Simulation summary

Formula; System; Method; Reacting C-O distance at the transition state [Å]; Reacting O-H distance at the transition state [Å]
hydroxyl-covered (-111) face of monoclinic-phase HfO2 with 2.3 singly coordinated and 2.3 bridging OH species per nm²; "reaction Ru(tmm)(CO)3 → RuC7H6O3* (in which the surface's O-H bond parts; Ru(tmm)(CO)3 = tricarbonyl(trimethylenemethane)ruthenium) at a full inhibitor layer of (dimethylamino)trimethylsilane (bound by SiMe3(NMe2) + H* → SiC3H9* + C2H7N; 3.1 per nm²), 1.31 nm² cell"; r2SCAN+rVV10; 1.43; 1.21